Formula & Symmetry & System & Theory & Mean outward shift of the defect site's first shell of neighbours [Å] & Largest shift of a host atom [Å] \\
\hline
yttrium orthoaluminate & R32 & neutral point defect V_Al, supercell size: 40 atoms & DFT-r2SCAN & 0.299 & 1.115 \\